DFT results

C_O in sapphire (Al₂O₃) (charge -1, spin 1/2, about C2 symmetry, nucleus: Al with 1 C at 1.88 Å and 5 O at 1.88 to 2.06 Å, 1.88 Å from the atom with the most spin, mean of 2 alike) was studied in hybrid DFT (HSE06), where its quadrupole coupling eQVzz/h of ²⁷Al equals -15.8 MHz, its field-gradient asymmetry η equals 0.18, its net spin on the atom (in its Voronoi cell) equals 0.018 electrons, its net s spin on the atom (in its PAW sphere) equals -0.001 electrons, its net p spin on the atom (in its PAW sphere) equals 0.002 electrons and its net d spin on the atom (in its PAW sphere) equals 0.005 electrons.